Calculated properties

With HSE06 on r2SCAN geometries, we obtain for an O atom (bonded to 1 In and 2 Ga; 3.55 Å from the defect) at an O vacancy (charge 0; the missing O was bonded to 1 In and 2 Ga; nearest metals Ga at 1.3 Å, Ga at 1.4 Å, In at 2.6 Å, Ga at 3.3 Å and In at 3.7 Å) in non-crystalline In-Ga oxide of metal composition In:Ga = 1:5 (remark: such values missed their lab check; a learned potential made the glass) a ¹⁷O quadrupole coupling C_Q (eQV_zz/h) of 4.28 MHz. Calculations on an O atom (bonded to 1 In, 2 Ga and 1 Zn; 3.50 Å from the defect) at an O vacancy holding one H (charge -1; as H on metal; the missing O was bonded to 2 In and 2 Ga; nearest metals In at 1.6 Å, In at 2.1 Å, Ga at 2.2 Å, Ga at 2.3 Å and Zn at 3.4 Å) in amorphous mixed oxide of indium, gallium and zinc in the atomic proportions 2:3:1 with DFT (r2SCAN) (remark: such values missed their lab check; a learned potential made the glass; metals trap two of the electrons, and in HSE06 such forms are almost never as stable as charge +1; the sign means little, as η is near 1) yield a ¹⁷O quadrupole coupling C_Q (eQV_zz/h) of 2.13 MHz and an electric field gradient asymmetry parameter of 0.98. Calculations on an O atom (bonded to 2 In and 1 Ga at 1.82 to 2.22 Å) in amorphous In-Ga oxide (In:Ga = 2:1) (defect-free, quenched sample 4) with r2SCAN with semicore states (remark: such values missed their lab check; a learned potential made the glass; the sign means little, as η is near 1) yield a ¹⁷O quadrupole coupling C_Q (eQV_zz/h) of -6.04 MHz. Calculations on an O atom (bonded to 1 In and 3 Zn; 2.97 Å from the defect) at an O vacancy with one H 2.6 Å away (charge -1; as H on metal; the missing O was bonded to 2 In and 2 Zn; the metals nearest to the vacant site are In at 1.6 Å, In at 1.9 Å, Zn at 2.6 Å, Zn at 2.7 Å and Zn at 2.9 Å) in amorphous mixed oxide of indium, gallium and zinc in the atomic proportions 5:1:6 with DFT (r2SCAN) (remark: such values missed their lab check; a learned potential made the glass; it may ionize in a larger cell; metals trap two of the electrons, and in HSE06 such forms are almost never as stable as charge +1) yield a ¹⁷O quadrupole coupling C_Q (eQV_zz/h) of -1.59 MHz and an electric field gradient asymmetry parameter of 0.71. With LAK on r2SCAN geometries, we obtain for an O atom (neighbours In at 2.05 Å (which has 5 O), In at 2.16 Å (5 O), Zn at 2.16 Å (5 O), Zn at 2.30 Å (4 O); 2.85 Å from the defect) at an O vacancy holding one H (charge +1; as H on metal; the missing O was bonded to 2 In and 1 Zn; nearest metals Zn at 1.9 Å, In at 2.2 Å, In at 2.5 Å, Zn at 3.2 Å and In at 3.2 Å) in amorphous In-Zn oxide (In:Zn = 5:1) (remark: such values missed their lab check; a learned potential made the glass) a ¹⁷O quadrupole coupling C_Q (eQV_zz/h) of 3.03 MHz and an electric field gradient asymmetry parameter of 0.78. Calculations on an O atom (bonded to 4 Zn at 1.92 to 2.11 Å) (the higher in coupling of 2 such) in non-crystalline In-Zn oxide of metal composition In:Zn = 1:5 (undefected host, quenched structure no. 6) with r2SCAN with semicore states (remark: such values missed their lab check; a learned potential made the glass; the sign means little, as η is near 1) yield a ¹⁷O quadrupole coupling C_Q (eQV_zz/h) of 2.38 MHz. Calculations on an O atom (bonded to 3 Ga; 3.00 Å from the defect) at an O vacancy (charge 0; the missing O was bonded to 3 Ga; nearest metals Ga at 1.4 Å, Ga at 1.7 Å, Ga at 2.3 Å, Ga at 3.3 Å and Ga at 3.4 Å) in glassy Ga2O3 with DFT (r2SCAN) (remark: such values missed their lab check; a learned potential made the glass; includes a lasting rearrangement of the glass) yield a ¹⁷O quadrupole coupling C_Q (eQV_zz/h) of 5.08 MHz and an electric field gradient asymmetry parameter of 0.50. With LAK on r2SCAN geometries, we obtain for an O atom (bonded to 4 In; 3.77 Å from the defect) at an O vacancy holding two H (charge 0; as two H on metals; the missing O was bonded to 2 In and 2 Zn; nearest metals Zn at 2.1 Å, In at 2.3 Å, In at 2.5 Å, In at 3.0 Å and Zn at 3.3 Å) in non-crystalline In-Zn oxide of metal composition In:Zn = 2:1 (remark: such values missed their lab check; a learned potential made the glass; includes a lasting rearrangement of the glass) a ¹⁷O quadrupole coupling C_Q (eQV_zz/h) of -1.79 MHz. With DFT (r2SCAN), we obtain for an O atom (bonded to 2 In and 2 Zn; 3.86 Å from the defect) at interstitial H (charge -1; as a hydroxyl; nearest metals Zn at 2.4 Å, Zn at 2.5 Å, Zn at 2.6 Å, Zn at 2.7 Å and In at 2.8 Å) in amorphous mixed oxide of indium, gallium and zinc in the atomic proportions 1:1:2 (remark: such values missed their lab check; a learned potential made the glass; it may ionize in a larger cell; metals trap two of the electrons, and in HSE06 such forms are almost never as stable as charge +1) a ¹⁷O quadrupole coupling C_Q (eQV_zz/h) of -2.51 MHz and an electric field gradient asymmetry parameter of 0.74. Calculations on an O atom (bonded to 2 Ga and 1 Zn; 3.46 Å from the defect) at interstitial H (charge -1; as a hydroxyl; nearest metals Zn at 2.4 Å, Zn at 2.5 Å, Ga at 2.6 Å, Zn at 2.7 Å and Ga at 2.9 Å) in non-crystalline Ga-Zn oxide of metal composition Ga:Zn = 1:1 with LAK on r2SCAN geometries (remark: such values missed their lab check; a learned potential made the glass; metals trap two of the electrons) yield a ¹⁷O quadrupole coupling C_Q (eQV_zz/h) of 5.49 MHz. With LAK on r2SCAN geometries, we obtain for an O atom (bonded to 3 In and 1 Ga; 2.93 Å from the defect) at an O vacancy (charge +2; the missing O was bonded to 2 In and 1 Ga; nearest metals Ga at 2.0 Å, In at 2.1 Å, In at 2.5 Å, In at 3.0 Å and In at 3.2 Å) in non-crystalline In-Ga oxide of metal composition In:Ga = 1:2 (remark: such values missed their lab check; a learned potential made the glass) a ¹⁷O quadrupole coupling C_Q (eQV_zz/h) of 2.76 MHz. Calculations on an O atom (bonded to 3 In and 1 Zn; 2.98 Å from the defect) at an O vacancy with one H 3.4 Å away (charge -1; as H on metal; the missing O was bonded to 2 In, 1 Ga and 1 Zn; the metals nearest to the vacant site are In at 1.9 Å, In at 1.9 Å, In at 2.5 Å, Zn at 2.5 Å and Ga at 3.3 Å) in amorphous mixed oxide of indium, gallium and zinc in the atomic proportions 3:1:1 with HSE06 on r2SCAN geometries (remark: such values missed their lab check; a learned potential made the glass; metals trap two of the electrons, and in HSE06 such forms are almost never as stable as charge +1) yield a ¹⁷O quadrupole coupling C_Q (eQV_zz/h) of 2.38 MHz.